Relaxed structures from a DFT study of the reaction Si-H* + Al(OiPr)3 → Si-Al(OiPr)2* + iPrOH (ligand exchange on a hydrogen-ended surface) on Si(100)-(2×1), with one H on each dimer atom

They can include metastable forms, forms that only their symmetry keeps from distorting, and reference structures, such as a clean host or a free molecule. Many lattices were held, and may come from another functional. Learned potentials proposed many of the starting structures, and made any amorphous part.

A slab (1 Al, 6 C, 37 H, 2 O and 56 Si atoms), relaxed in r2SCAN+rVV10 with the first 32 atoms held:
102
Lattice="10.8715 0 0 0 10.8715 0 0 0 27.5" pbc="T T F"
H 0.806 0.806 6.005
H 6.239 0.804 6
H 1.912 1.912 6.005
H 7.35 1.914 6
H 3.524 3.524 6.005
H 8.957 3.522 6
H 4.63 4.63 6.005
H 10.068 4.632 6
H 0.804 6.239 6
H 6.242 6.242 6.005
H 7.348 7.348 6.005
H 1.914 7.35 6
H 3.522 8.957 6
H 8.959 8.959 6.005
H 4.632 10.068 6
H 10.066 10.066 6.005
Si 0 0 6.928
Si 5.436 0 6.928
Si 2.718 2.718 6.928
Si 8.154 2.718 6.928
Si 0 5.436 6.928
Si 5.436 5.436 6.928
Si 2.718 8.154 6.928
Si 8.154 8.154 6.928
Si 4.077 1.359 8.287
Si 9.513 1.359 8.287
Si 1.359 4.077 8.287
Si 6.795 4.077 8.287
Si 4.077 6.795 8.287
Si 9.513 6.795 8.287
Si 1.359 9.513 8.287
Si 6.795 9.513 8.287
Si 8.129 0.024 9.641
Si 5.459 2.695 9.642
Si 10.849 2.741 9.642
Si 8.177 5.41 9.641
Si 2.695 5.459 9.642
Si 0.023 8.131 9.641
Si 5.412 8.177 9.641
Si 2.743 10.847 9.642
Si 1.363 1.36 10.912
Si 4.077 4.077 10.915
Si 6.793 6.792 10.911
Si 9.51 9.511 10.911
Si 6.793 1.359 11.082
Si 9.512 4.074 11.082
Si 1.359 6.797 11.08
Si 4.079 9.512 11.083
Si 0 0 12.219
Si 2.722 2.716 12.229
Si 5.435 5.436 12.23
Si 8.147 8.154 12.222
Si 5.437 0 12.486
Si 8.151 2.716 12.484
Si -0.001 5.438 12.479
Si 2.718 8.154 12.482
Si 9.589 1.271 13.712
Si 4.002 1.436 13.728
Si 1.438 4.004 13.715
Si 6.716 4.154 13.723
Si 4.154 6.718 13.724
Si 9.429 6.873 13.712
Si 6.876 9.436 13.719
Si 1.28 9.596 13.713
Si 2.204 0.511 14.936
Si 0.501 2.214 14.922
Si 4.929 3.226 14.946
Si 3.225 4.928 14.94
Si 7.643 5.947 14.937
Si 5.942 7.653 14.941
Si 10.357 8.669 14.92
Si 8.647 10.373 14.965
H 2.566 0.127 16.33
H 0.108 2.6 16.309
H 5.313 2.854 16.34
H 2.844 5.304 16.334
H 8.026 5.571 16.331
H 5.572 8.034 16.337
H 10.75 8.27 16.304
Al 8.093 0.007 17.267
H 0.156 0.066 17.352
O 6.47 0.132 17.717
H 4.149 1.28 18.145
H 3.955 10.398 18.308
C 10.699 0.099 18.408
O 9.281 0.186 18.459
H 0.05 2.241 18.591
H 10.693 8.819 18.624
C 4.36 0.423 18.789
C 5.854 0.266 18.996
H 1.515 1.32 18.979
H 1.365 9.588 19.038
C 0.425 1.33 19.063
C 0.278 9.694 19.094
H 5.821 9.021 19.383
H 6.245 1.173 19.481
H 3.849 0.567 19.745
C 6.186 9.934 19.863
H 7.267 9.851 20.008
H 0.153 1.356 20.122
H 10.854 9.714 20.147
H 5.715 10.02 20.846

A slab (1 Al, 6 C, 37 H, 2 O and 56 Si atoms), relaxed in r2SCAN+rVV10 with the first 32 atoms held:
102
Lattice="10.8715 0 0 0 10.8715 0 0 0 27.5" pbc="T T F"
H 0.806 0.806 6.006
H 6.239 0.804 6
H 1.912 1.912 6.006
H 7.35 1.914 6
H 3.524 3.524 6.006
H 8.957 3.522 6
H 4.63 4.63 6.006
H 10.068 4.632 6
H 0.804 6.239 6
H 6.242 6.242 6.006
H 7.348 7.348 6.006
H 1.914 7.35 6
H 3.522 8.957 6
H 8.959 8.959 6.006
H 4.632 10.068 6
H 10.066 10.066 6.006
Si 0 0 6.928
Si 5.436 0 6.928
Si 2.718 2.718 6.928
Si 8.154 2.718 6.928
Si 0 5.436 6.928
Si 5.436 5.436 6.928
Si 2.718 8.154 6.928
Si 8.154 8.154 6.928
Si 4.077 1.359 8.287
Si 9.513 1.359 8.287
Si 1.359 4.077 8.287
Si 6.795 4.077 8.287
Si 4.077 6.795 8.287
Si 9.513 6.795 8.287
Si 1.359 9.513 8.287
Si 6.795 9.513 8.287
Si 8.129 0.024 9.642
Si 5.458 2.696 9.642
Si 10.851 2.741 9.643
Si 8.178 5.409 9.64
Si 2.695 5.458 9.644
Si 0.024 8.13 9.641
Si 5.412 8.178 9.642
Si 2.743 10.848 9.642
Si 1.365 1.361 10.915
Si 4.076 4.075 10.918
Si 6.793 6.79 10.907
Si 9.512 9.511 10.911
Si 6.792 1.36 11.083
Si 9.512 4.075 11.082
Si 1.359 6.796 11.082
Si 4.077 9.515 11.084
Si 0.001 0.001 12.221
Si 2.724 2.713 12.238
Si 5.434 5.439 12.228
Si 8.15 8.149 12.216
Si 5.434 0.002 12.488
Si 8.151 2.716 12.483
Si -0.001 5.438 12.48
Si 2.717 8.157 12.483
Si 9.587 1.271 13.711
Si 4.005 1.434 13.744
Si 1.435 4.002 13.719
Si 6.716 4.157 13.719
Si 4.154 6.722 13.722
Si 9.431 6.875 13.714
Si 6.879 9.434 13.704
Si 1.278 9.596 13.718
Si 2.201 0.51 14.947
Si 0.497 2.212 14.929
Si 4.929 3.236 14.947
Si 3.222 4.934 14.938
Si 7.644 5.947 14.934
Si 5.946 7.655 14.933
Si 10.355 8.67 14.928
Si 8.642 10.369 14.955
H 2.549 0.123 16.347
H 0.105 2.595 16.319
H 5.318 2.894 16.345
H 2.842 5.312 16.333
H 8.024 5.57 16.33
H 5.583 8.036 16.331
H 10.753 8.271 16.311
Al 7.836 0.125 17.146
O 6.169 0.306 17.268
H 10.671 0.048 17.425
H 4.381 1.162 17.683
H 4.183 9.577 17.919
C 5.163 0.607 18.222
C 10.297 0.11 18.465
O 8.893 0.351 18.454
H 10.056 8.84 18.643
H 10.758 2.212 18.662
C 4.562 10.185 18.744
H 6.124 2.408 18.926
H 1.21 1.129 19.132
C 0.124 1.267 19.155
H 0.773 9.435 19.158
C 10.573 9.657 19.155
C 5.708 1.483 19.335
H 5.319 9.606 19.283
H 3.736 10.393 19.431
H 6.503 0.962 19.878
H 4.916 1.746 20.042
H 10.671 1.331 20.197
H 10.219 9.695 20.189

A slab (1 Al, 6 C, 37 H, 2 O and 56 Si atoms), relaxed in r2SCAN+rVV10 with the first 32 atoms held:
102
Lattice="10.8715 0 0 0 10.8715 0 0 0 27.5" pbc="T T F"
H 0.806 0.806 6.005
H 6.239 0.804 6
H 1.912 1.912 6.005
H 7.35 1.914 6
H 3.524 3.524 6.005
H 8.957 3.522 6
H 4.63 4.63 6.005
H 10.068 4.632 6
H 0.804 6.239 6
H 6.242 6.242 6.005
H 7.348 7.348 6.005
H 1.914 7.35 6
H 3.522 8.957 6
H 8.959 8.959 6.005
H 4.632 10.068 6
H 10.066 10.066 6.005
Si 0 0 6.928
Si 5.436 0 6.928
Si 2.718 2.718 6.928
Si 8.154 2.718 6.928
Si 0 5.436 6.928
Si 5.436 5.436 6.928
Si 2.718 8.154 6.928
Si 8.154 8.154 6.928
Si 4.077 1.359 8.287
Si 9.513 1.359 8.287
Si 1.359 4.077 8.287
Si 6.795 4.077 8.287
Si 4.077 6.795 8.287
Si 9.513 6.795 8.287
Si 1.359 9.513 8.287
Si 6.795 9.513 8.287
Si 8.13 0.024 9.643
Si 5.459 2.695 9.641
Si 10.85 2.74 9.643
Si 8.179 5.408 9.638
Si 2.695 5.459 9.644
Si 0.023 8.132 9.641
Si 5.412 8.177 9.641
Si 2.742 10.848 9.641
Si 1.364 1.36 10.914
Si 4.077 4.075 10.915
Si 6.795 6.789 10.904
Si 9.513 9.513 10.914
Si 6.793 1.36 11.082
Si 9.515 4.076 11.082
Si 1.359 6.798 11.082
Si 4.076 9.514 11.082
Si 0.002 0.003 12.225
Si 2.724 2.714 12.233
Si 5.436 5.438 12.224
Si 8.149 8.148 12.215
Si 5.433 0.001 12.483
Si 8.153 2.718 12.482
Si 0 5.44 12.481
Si 2.716 8.158 12.485
Si 9.59 1.28 13.716
Si 4.004 1.434 13.736
Si 1.44 4.004 13.716
Si 6.719 4.159 13.717
Si 4.157 6.721 13.717
Si 9.432 6.877 13.716
Si 6.878 9.435 13.701
Si 1.28 9.598 13.724
Si 2.206 0.514 14.949
Si 0.504 2.219 14.931
Si 4.935 3.231 14.94
Si 3.23 4.932 14.935
Si 7.643 5.951 14.935
Si 5.944 7.657 14.932
Si 10.349 8.678 14.929
Si 8.638 10.381 14.95
H 0.121 2.608 16.321
H 5.325 2.87 16.335
H 2.854 5.314 16.328
H 8.021 5.572 16.33
H 5.566 8.024 16.329
H 10.735 8.285 16.317
H 2.564 0.138 16.351
Al 7.811 10.809 17.181
O 6.138 10.74 17.339
H 10.65 0.193 17.45
H 4.321 9.985 17.821
H 4.266 1.568 18.129
C 5.158 10.484 18.333
O 8.855 0.188 18.493
C 10.28 0.209 18.492
H 10.35 2.364 18.64
H 10.435 8.936 18.717
C 4.659 0.922 18.917
H 6.056 8.618 18.946
H 0.974 1.552 19.134
C 10.754 1.489 19.153
H 1.02 9.824 19.201
C 10.797 9.845 19.206
H 5.478 1.447 19.42
C 5.709 9.552 19.399
H 3.865 0.741 19.648
H 6.55 10.024 19.918
H 4.941 9.305 20.138
H 10.42 1.514 20.194
H 10.45 9.841 20.243
